- N_O + F near the interface of amorphous HfO2 on amorphous In2O3, distance from interface 1 into the amorphous In2O3: 2.3 Å: DFT-r2SCAN (remark: one site in one model; includes a wider rearrangement of the stack; an unsure charge correction; its depth differs with its charge; not checked against measurements) binding energy (positive if bound) relative to interstitial F 5.8 Å into the amorphous In2O3 (Fermi level at the VBM of amorphous In2O3) 2.03 eV